First-principles data

formula	symmetry	system	theory	W<sub>ad</sub> on Al(111) (PBEsol) [J/m^2]
orthorhombic CaAuIn	Pnma	partner: Al(111), face: (1 0 0)	PBEsol	1.56